Simulation summary

Formula; Space group; Functional; Remark; CBM effective mass [m₀]
InAlS3; #36; rVV10; -; 0.24
Sr2BiSbO6; #148; r²SCAN; -; 0.47
BaMgAsH; P3m1; PBEsol; -; 0.28
CdIn2GeN4; #121; HSE06; -; 0.11
Rb2BiSbO4; #5; PBEsol; -; 0.96
PbCaF4; P4/mmm; LDA (VWN); doubtful; 0.85
SrCaIn4O8; F-43m; r2SCAN+D3(BJ)-ATM; -; 0.31
PbB2ZrS5O; P1; TASK; -; 0.62